Computed values

a-Si$_3$N$_4$ with 4.3 NH$_2$/nm² and 4.3 NH/nm², (2,4-dimethylpentadienyl)(ethylcyclopentadienyl)ruthenium adsorbed on a full inhibitor layer of acetylacetone (enol) (bound by Hacac + NH2* → C5H7O2* + NH3; 3.4 per nm²), lateral cell area: 1.16 nm²
functional: transition-state theory on r2SCAN+rVV10
remark: not checked against measurements; one patch of a glass that a learned potential made; the slab has a lower form; with estimated vibrations
Arrhenius activation energy of molecular desorption at 250 °C: 0.63 eV
log10 of the frequency factor for molecular desorption in s⁻¹ at 250 °C: 18.9
log10[k$_{des}$,mol (s⁻¹)] at 150 °C: 11.3
log10[k$_{des}$,mol (s⁻¹)] at 250 °C: 12.8

bare TiN(100), bis(cyclopentadienyl)dihydridomolybdenum adsorbed, 1.16 nm² cell
functional: transition-state theory on optB88-vdW//r2SCAN+rVV10
remark: not checked against measurements; crowded by its periodic images; the adsorbed molecule has a nearly broken bond
Arrhenius activation energy of molecular desorption at 250 °C: 2.02 eV
log10[k$_{des}$,mol (s⁻¹)] at 150 °C: -6.2
log10[k$_{des}$,mol (s⁻¹)] at 250 °C: -1.5
log10[k$_{des}$,mol (s⁻¹)] at 350 °C: 1.6
log10[k$_{des}$,mol (s⁻¹)] at 450 °C: 3.8

clean (110) facet of W, (cyclopentadienyl)tris(dimethylamido)hafnium adsorbed, lateral cell area: 1.13 nm²
functional: transition-state theory on optB88-vdW//r2SCAN+rVV10
remark: not checked against measurements; crowded by its periodic images; the adsorbed molecule has a nearly broken bond
Arrhenius activation energy of molecular desorption at 250 °C: 3.26 eV
log10[k$_{des}$,mol (s⁻¹)] at 150 °C: -17.2
log10[k$_{des}$,mol (s⁻¹)] at 250 °C: -9.7
log10[k$_{des}$,mol (s⁻¹)] at 350 °C: -4.7
log10[k$_{des}$,mol (s⁻¹)] at 450 °C: -1.1

clean (110) facet of Mo, bis(acetylacetonato)dioxomolybdenum adsorbed on a full inhibitor layer of acetylacetone (enol) (bound by Hacac → C5H7O2* + ½ H2; 3.3 per nm²), less one molecule per cell,, lateral cell area: 1.54 nm²
functional: transition-state theory on optB88-vdW//r2SCAN+rVV10
remark: not checked against measurements; the inhibitors move aside, over an unknown barrier; with estimated vibrations
Arrhenius activation energy of molecular desorption at 250 °C: 2.54 eV
log10[k$_{des}$,mol (s⁻¹)] at 150 °C: -8.1
log10[k$_{des}$,mol (s⁻¹)] at 250 °C: -2.3
log10[k$_{des}$,mol (s⁻¹)] at 350 °C: 1.6

methylated a-SiO$_2$ (SiOCH model) with 2.8 Si-CH$_3$ and 1.4 OH per nm², bis(ethylcyclopentadienyl)ruthenium adsorbed on a full inhibitor layer of (dimethylamino)trimethylsilane (bound by SiMe3(NMe2) + H* → SiC3H9* + C2H7N; 0.7 per nm²), lateral cell area: 1.45 nm²
functional: transition-state theory on rev-vdW-DF2//r2SCAN+rVV10
remark: not checked against measurements; one patch of a glass that a learned potential made; the slab may have a lower form; with estimated vibrations
Arrhenius activation energy of molecular desorption at 250 °C: 0.55 eV
log10[k$_{des}$,mol (s⁻¹)] at 150 °C: 11.6
log10[k$_{des}$,mol (s⁻¹)] at 250 °C: 12.9

a-HfO$_2$ with an OH site density of 6.7 sites/nm², HfI4 adsorbed on a full inhibitor layer of (dimethylamino)trimethylsilane (bound by SiMe3(NMe2) + H* → SiC3H9* + C2H7N; 2.5 per nm²), less one molecule per cell,, lateral cell area: 1.19 nm²
functional: transition-state theory on ωB97M-V//r2SCAN+rVV10
remark: not checked against measurements; it binds more strongly between the inhibitors; one patch of a glass that a learned potential made; with estimated vibrations
Arrhenius activation energy of molecular desorption at 250 °C: 1.79 eV
log10[k$_{des}$,mol (s⁻¹)] at 150 °C: -2.1
log10[k$_{des}$,mol (s⁻¹)] at 250 °C: 2.0
log10[k$_{des}$,mol (s⁻¹)] at 350 °C: 4.7

hydroxylated monoclinic ZrO2(-111), with 4.5 bridging OH per nm², tricarbonyl(trimethylenemethane)ruthenium adsorbed on a full inhibitor layer of butylphosphonic acid (bound by BuPO3H2 + OH* → PC4H10O3* + H2O; 4.5 per nm²), less one molecule per cell,, 1.33 nm² cell
functional: transition-state theory on ωB97M-V//r2SCAN+rVV10
remark: not checked against measurements; the reference layer relaxed to a lower form; with estimated vibrations
Arrhenius activation energy of molecular desorption at 250 °C: 0.55 eV
log10[k$_{des}$,mol (s⁻¹)] at 150 °C: 11.0
log10[k$_{des}$,mol (s⁻¹)] at 250 °C: 12.3
log10[k$_{des}$,mol (s⁻¹)] at 350 °C: 13.1

clean (0001) facet of Ru, (1-ethyl-1,4-cyclohexadiene)(ethylbenzene)ruthenium adsorbed on a full inhibitor layer of butylphosphonic acid (bound by BuPO3H2 → PC4H10O3* + ½ H2; 5.7 per nm²), less one molecule per cell,, lateral cell area: 1.57 nm²
functional: transition-state theory on optB88-vdW//r2SCAN+rVV10
remark: not checked against measurements; the reference layer relaxed to a lower form; with estimated vibrations
Arrhenius activation energy of molecular desorption at 250 °C: 0.89 eV
log10[k$_{des}$,mol (s⁻¹)] at 150 °C: 8.4
log10[k$_{des}$,mol (s⁻¹)] at 250 °C: 10.5
log10[k$_{des}$,mol (s⁻¹)] at 350 °C: 11.8

amorphous Al2O3 with 7.2 OH per nm², MoCl5 adsorbed on a full inhibitor layer of methanesulfonic acid (bound by MeSO3H + OH* → CH3SO3* + H2O; 3.6 per nm²), 1.11 nm² cell
functional: transition-state theory on HSE06-D3(BJ)//r2SCAN+rVV10
remark: not checked against measurements; one patch of a glass that a learned potential made; the slab has a lower form; with estimated vibrations
Arrhenius activation energy of molecular desorption at 400 °C: 1.13 eV
log10[k$_{des}$,mol (s⁻¹)] at 250 °C: 8.6
log10[k$_{des}$,mol (s⁻¹)] at 400 °C: 11.0
log10[k$_{des}$,mol (s⁻¹)] at 550 °C: 12.5

a-TiO$_2$ with an OH site density of 4.1 sites/nm², TiCl4 adsorbed on a full inhibitor layer of bis(dimethylamino)dimethylsilane (bound by SiMe2(NMe2)2 + H* → SiC4H12N* + C2H7N; 2.0 per nm²), lateral cell area: 1.46 nm²
functional: transition-state theory on HSE06-D3(BJ)//r2SCAN+rVV10
remark: not checked against measurements; one patch of a glass that a learned potential made; with estimated vibrations
Arrhenius activation energy of molecular desorption at 250 °C: 0.65 eV
log10[k$_{des}$,mol (s⁻¹)] at 150 °C: 8.4
log10[k$_{des}$,mol (s⁻¹)] at 250 °C: 9.9
log10[k$_{des}$,mol (s⁻¹)] at 350 °C: 10.9